formula  space group  theory  remark  mixing enthalpy with respect to Fd-3m YbCu<sub>2</sub> and Fd-3m GdCu<sub>2</sub> [meV atom⁻¹]
YbGdCu<sub>4</sub>  I-4m2  r²SCAN  doubtful: the reference from which the result counts may be unsound  -2.319